Computed values

At the DFT (r2SCAN) level, FeIrCuGa [F-43m] shows a 4s-projected electron count per Ga site in the occupied bands of 1.2, a mean energy of the filled gallium 4s states measured from the Fermi level of -7.88 eV, a 4p-projected electron count per Ga site in the occupied bands of 2.7 and a mean energy of the filled gallium 4p states measured from the Fermi level of -4.35 eV.
At the DFT (r2SCAN) level, orthorhombic TiCoAl2 [#63] shows a 3d-projected electron count per Ti site in the occupied bands of 2.9, a mean energy of the filled titanium 3d states measured from the Fermi level of -1.73 eV, a 3d-projected electron count per Co site in the occupied bands of 8.1, a mean energy of the filled cobalt 3d states measured from the Fermi level of -1.75 eV, a 3p-projected electron count per Al site in the occupied bands of 2.4 and a mean energy of the filled aluminum 3p states measured from the Fermi level of -3.32 eV.
At the r²SCAN+rVV10 level, orthorhombic Ba3Ge2Bi2 [#71] shows a ⟨V_Bader⟩(Ba) of 31.7 Å³, a ⟨V_Bader⟩(Ge) of 31.4 Å³ and a ⟨V_Bader⟩(Bi) of 49.4 Å³.
At the r²SCAN shifted to the HSE06 gap level, tetragonal Li2PdH4 [#139] shows a calculated absorption onset energy minus bandgap of 0.99 eV, a photon energy at which the direct absorption coefficient reaches 10 μm⁻¹ of 3.85 eV, a linear absorption coefficient (direct transitions, 589 nm) of 0.00 per μm and an ideal solar cell efficiency η (thickness L = 0.5 μm, direct absorption) of 1.2 %.
According to DFT (r2SCAN), orthorhombic Sc2Fe5SiB2 [#55] has a nearest-neighbour bond length d(Fe–B) of 2.12 angstrom, a nearest-neighbour bond length d(Fe–Si) of 2.44 angstrom and a nearest-neighbour bond length d(Sc–B) of 2.57 angstrom.
At the r²SCAN shifted to the HSE06 gap level, trigonal BaTiV2O8 [#164] shows a photon energy at which the direct absorption coefficient reaches 1 μm⁻¹ of 4.13 eV, a calculated absorption onset energy minus bandgap of 0.37 eV, a photon energy at which the direct absorption coefficient reaches 10 μm⁻¹ of 4.19 eV, a linear absorption coefficient (direct transitions, 589 nm) of 0.00 per μm and an ideal solar cell efficiency η (thickness L = 0.5 μm, direct absorption) of 0.0 %.
At the r²SCAN+U level, MgNiVO(PO4)2 [Pnma] shows an electron band mass of 9.40 m₀.
At the hybrid DFT (HSE06) level, triclinic MoO2Te [#2] shows a calculated bandgap of 0.0 eV.
According to DFT (r2SCAN), tetragonal ScAg2Sb [#123] has a position of the reflectivity dip of 430 nm and a reflectivity at the dip of 46 %.
At the DFT (r2SCAN) level, rhombohedral K4LiPu3O8 [#166] shows a magnetization of 0.58 T and a spin polarisation at the Fermi level of 100 %.
According to DFT (r2SCAN), Sc2Ru5InSi2 [P4/mbm] has a nearest-neighbour bond length d(Ru–Si) of 2.32 angstrom, a nearest-neighbour bond length d(Ru–In) of 2.72 angstrom and a nearest-neighbour bond length d(Sc–Si) of 2.78 angstrom.
At the r²SCAN+rVV10 level, Cs2Ho2HfTe6 [C2/m] shows an energy separation between the two highest valence bands of 0.00 eV.
According to DFT (r2SCAN), BiZrIrO6 [P-31c] has a magnetization M of 0.2 μB/atom.
At the DFT (r2SCAN) level, rhombohedral AuSbAs2 [#160] shows an average partial charge on gold by Bader partitioning of -0.41 e, an average partial charge on antimony by Bader partitioning of 0.51 e and an average partial charge on arsenic by Bader partitioning of -0.05 e.
At the r²SCAN+rVV10 level, Ag2HgSnSe2S2 [C2] shows a modulus of elasticity in shear of 12.1 GPa, a tensile modulus of 33.0 GPa, a Poisson's coefficient ν of 0.37, a D_calc of 6.11 g/cc, a modulus of hydrostatic compression of 41.6 GPa and a universal anisotropic index of 1.3.
At the DFT (r2SCAN) level, rhombohedral CaBi2InO6 [#146] shows an average partial charge on calcium by Bader partitioning of 1.59 e, an average partial charge on bismuth by Bader partitioning of 2.02 e, an average partial charge on indium by Bader partitioning of 1.94 e and an average partial charge on oxygen by Bader partitioning of -1.26 e.
At the DFT (r2SCAN) level, tetragonal Y3Cu4As4O2 [#139] shows an Im ε_inter at ħω = 0.5 eV of 14, an Im ε_inter at ħω = 0.75 eV of 29, an Im ε_inter at ħω = 1 eV of 16, an Im ε_inter at ħω = 1.25 eV of 6.1, an Im ε_inter at ħω = 1.5 eV of 5.7 and an Im ε_inter at ħω = 2 eV of 23.
According to r²SCAN+rVV10, Ta2Se8I [I422] has a 5d-projected electron count per Ta site in the occupied bands of 3.9, a 4p-projected electron count per Se site in the occupied bands of 4.1, a mean energy of the filled selenium 4p states measured from the Fermi level of -3.72 eV, a 5p-projected electron count per I site in the occupied bands of 5.3 and a mean energy of the filled iodine 5p states measured from the Fermi level of -1.81 eV.
According to DFT (r2SCAN), Ba3Pt4Zn2In2 [P-3m1] has a g(E_F) of 0.35 per eV per atom.
According to r²SCAN+rVV10, orthorhombic FrKTe [#62] has a calculated E_g^dir of 2.34 eV, a calculated E_gap with SO coupling of 2.13 eV and a calculated lowest direct energy gap with spin–orbit effects of 2.13 eV.
At the r²SCAN+rVV10 level, cubic NaHgPbAs [#216] shows a formation energy from the elements of -0.2 eV atom⁻¹.
At the r²SCAN+U level, Ba3ZnMo2O9 [C2] shows an average partial charge on barium by Bader partitioning of 1.60 e, an average partial charge on zinc by Bader partitioning of 1.40 e, an average partial charge on molybdenum by Bader partitioning of 2.59 e and an average partial charge on oxygen by Bader partitioning of -1.26 e.
At the r²SCAN+rVV10 level, monoclinic C16H12BrNO3 [#4] shows an average partial charge on carbon by Bader partitioning of 0.23 e, an average partial charge on hydrogen by Bader partitioning of 0.12 e, an average partial charge on oxygen by Bader partitioning of -1.19 e, an average partial charge on nitrogen by Bader partitioning of -1.32 e and an average partial charge on bromine by Bader partitioning of -0.09 e.
At the DFT (r2SCAN) level, orthorhombic NiRh2Te2 [#72] shows a ⟨V_Bader⟩(Ni) of 11.7 Å³, a ⟨V_Bader⟩(Rh) of 16.9 Å³ and a ⟨V_Bader⟩(Te) of 20.7 Å³.
According to r²SCAN+U, NaBa2Ni3O6 [C2/m] has an electron band mass of 25.00 m₀.
According to r²SCAN+U, orthorhombic CeGdAl2O6 [#44] has an electron DOS effective mass of 35 m₀, a conduction-band effective DOS at 300 K of 5.1e+21 cm^-3, a ΔE to next CB (same spin) of 0.00 eV, a ΔE from CBM to opposite-spin CBM of 0.16 eV, a m*_DOS,h of 24 m₀ and an effective density of states in the valence band at 300 K of 2.9e+21 cm^-3.
At the DFT (r2SCAN) level, LiSr2PtO6 [P21/c] shows a g(E_F) of 0.089 per eV per atom.
According to DFT (r2SCAN), VCuZn [I4mm] has a magnetization M of 0.0 μB/atom.
At the DFT (r2SCAN) level, tetragonal CaLa2YRu [#123] shows a formation energy from the elements of -0.2 eV atom⁻¹.
At the DFT (r2SCAN) level, hexagonal Mg14NbCu [#187] shows a relative change in magnetic moment per unit volumetric strain, (dM/M)/(dV/V) of 7.24 and a modulus of hydrostatic compression of 44.0 GPa.
According to DFT (r2SCAN), tetragonal TiNi6Zn [#123] has a magnetization of 0.17 T and a spin polarisation at the Fermi level of -77 %.
According to DFT (r2SCAN), Ag2Sc2PuS6 [C2/m] has an atomic volume of 22 A^3/atom.